With HSE06@PBE, we obtain for a sheet of SnSb2Te4 an E$_{vac}$ − E$_{CBM}$ of 4.17 eV.
With PET-OMat-S (machine-learned potential), we obtain for Ni$_{2}$AuIn$_{3}$ intermetallic in #65 a lowest optical phonon frequency at Γ (imaginary shown as negative) of 56.65 cm⁻¹.
Calculations on Ti$_{2}$PdZn intermetallic in #123 (-3% (001) biaxial strain) with AM05 yield an electronic DOS in a window of about ±0.2 eV centered on the Fermi energy of 1.086 states/eV per atom and a mean magnitude of the group velocity on the Fermi surface of 2.379 10⁵ m/s.
With GGA-PBEsol, we obtain for PdCu4Al4Sn in Cm a volume of 14.8 Å3/atom.
Calculations on NbSSe in #187 (P-6m2 ordered phase, 5% dissimilar pairs) with DFT-LDA (remark: doubtful: it includes the strain energy of another functional's geometry) yield a formation energy of -1.05 eV atom⁻¹.
With GGA-PBE, we obtain for TiMoCN in #156 (ε_[0001] = +1%, uniaxial) a volume of 10.4 Å3/atom.
Calculations on L12-ordered Fe$_{3}$Pt with BLYP yield a magnetization M of 2.08 Bohr magnetons per atom. In experiments on it, the saturation moment per atom is 2.2 μB (Cu3Au (L1_2) type, ordered, extrapolated to 0 K, magnetization).
Calculations on Cs$_{4}$ClBr$_{3}$ in #65 (-1.5% (001) biaxial strain) with GGA-PBE yield a maximum distance from Cl to its first-shell neighbors of 3.684 angstrom and a (001) out-of-plane strain of 0.595 %.
Calculations on lithium chromium tin oxide (Li$_{4}$Cr$_{5}$Sn$_{3}$O$_{16}$) in #8 with PBE+U yield a length of lattice vector a of 10.53 angstrom, a b-axis lattice constant of 6.091 angstrom, a c lattice constant of 9.629 angstrom and a β (conventional cell) of 90.20 °.
Calculations on potassium cobalt oxide (KCoO$_{2}$) in #67 (+2% (001) biaxial strain) with PET-OMat-S+D3(BJ) (machine-learned potential) yield a strain energy of 6.529 meV atom⁻¹ and a mean in-plane normal stress in the tension-positive convention of 3.584 GPa.
Calculations on HfPtSe2Te2 in P3m1 with r2SCAN+rVV10 yield a formation energy of -0.82 eV atom⁻¹.
With PBE+D3(BJ), we obtain for SbAsP$_{2}$ in #1 a volume of 21.3 Å3/atom.
Calculations on TaAg in P4/nmm (+4.5% shear strain between [110] and [001]) with GGA-PBEsol yield an electronic DOS in a window of about ±0.2 eV centered on the Fermi energy of 0.825 states/eV per atom, a mean magnitude of the group velocity on the Fermi surface of 4.012 10⁵ m/s, a strain energy of 9.702 meV atom⁻¹ and a shear stress τ of 3.967 GPa.
Calculations on SnSi$_{5}$Ge$_{6}$ in #115 ([110]–[001] shear strain: +1.12%) with HSE06@PBE yield a calculated minimum vertical band gap of 0.843 eV.
With GLLB-SC, we obtain for Al3B5N8 in Pmm2 (at 1 GPa) an electron band mass of 0.55 m_0.
With r²SCAN, we obtain for Ni$_{3}$Cu$_{3}$Sn$_{2}$ intermetallic in #6 a volume of 13.2 Å3/atom.
With GGA-PBE, we obtain for rhombohedral BaTiO$_{3}$ a lowest optical phonon frequency at Γ (imaginary shown as negative) of 155.3 cm⁻¹, a mean electronic dielectric constant ε$_{∞}$ of 5.505, a direction-averaged n(0) of 2.346 and a linear birefringence (e-ray index minus o-ray index) of -0.144. As measured, BaTiO3 (P4mm) has an electronic permittivity of 5.4, a refractive index of 2.4 (average) and a size of the birefringence of 0.064 (single crystal, at 600 nm).
Calculations on 2H graphite (C) ((0001) biaxial strain, ε$_{∥}$ = +2%, ε$_{⊥}$ = 0) with rev-vdW-DF2 yield a strain energy of 25.26 meV atom⁻¹ and a mean in-plane normal stress in the tension-positive convention of 22.62 GPa.
Calculations on InAl$_{2}$P$_{2}$As in #156 ([1-100]–[11-20] shear strain: +1.12%) with GGA-PBE (remark: doubtful) yield a static dielectric constant κ of 12.5.
With PBE+D3(BJ), we obtain for Ti2Re2Se7Te in Pm an electronic DOS in a window of about ±0.4 eV centered on the Fermi energy of 0.463 states/eV per atom.
With r²SCAN, we obtain for cesium barium bromide (Cs$_{4}$BaBr$_{6}$) in #167 (remark: doubtful) a harmonic mean of the directional hole effective masses of 2.409 m_0.
Calculations on Ga8Te2Se3S3 in P3m1 with PET-OMat-S+D3(BJ) (machine-learned potential) yield an elastic stiffness constant C$_{44}$ of 10.17 GPa.
Calculations on D022 Mn3Ga in I4/mmm (+1% uniaxial strain along [100]) with PET-OMat-S (machine-learned potential) yield a volume of 12.4 Å3/atom.
With GGA-PBE, we obtain for titanium ruthenium oxide (TiRu$_{3}$O$_{8}$) in #71 (-0.8% (001) biaxial strain) an electronic DOS in a window of about ±0.4 eV centered on the Fermi energy of 0.617 states/eV per atom, a strain energy of 2.590 meV atom⁻¹ and a mean in-plane normal stress in the tension-positive convention of -4.580 GPa.
With MACE-MPA-0 (machine-learned potential), we obtain for platinum palladium silicide (PtPdSi) in #216 a formation energy of 0.03 eV atom⁻¹.
With EAM (force field), we obtain for CoNiCu intermetallic in #156 (+1.5% (10-10) biaxial strain) a strain energy of 3.944 meV atom⁻¹ and a mean in-plane normal stress in the tension-positive convention of 3.607 GPa.
With rigid-ion Morse (force field), we obtain for calcium strontium titanium oxide (CaSrTi$_{2}$O$_{6}$) in #25 (-1% (001) biaxial strain) (remark: doubtful) a strain energy of 2.103 meV atom⁻¹ and a mean in-plane normal stress in the tension-positive convention of -2.907 GPa.
With r²SCAN, we obtain for Th$_{3}$Tl$_{5}$ intermetallic in #63 (+1% (001) biaxial strain) a length of lattice vector a of 10.46 angstrom, a b-axis lattice constant of 8.487 angstrom, a c lattice constant of 10.38 angstrom, a mass density of 12.38 g/cc, a ⟨d$_{NN}$⟩ of 3.173 angstrom and a minimum first-shell coordination distance d$_{min}$ of Th of 3.143 angstrom.
Calculations on SbBiCl$_{4}$I$_{4}$ in #47 with r2SCAN+rVV10 yield an electronic DOS in a window of about ±0.2 eV centered on the Fermi energy of 0.555 states/eV per atom.
Calculations on hafnium tin oxide (HfSnO$_{4}$) in #164 ((0001) biaxial strain, ε$_{∥}$ = +2%, ε$_{⊥}$ = 0) with GLLB-SC yield a calculated minimum vertical band gap of 4.047 eV.
With mBJ, we obtain for LiSbZr$_{2}$O$_{6}$ in #123 an electron band mass of 0.66 m_0.
With r²SCAN, we obtain for potassium tantalum niobium oxide (K$_{2}$TaNbO$_{6}$) in #160 (-3% (11-20) biaxial strain) a mean in-plane normal stress in the tension-positive convention of -12.04 GPa.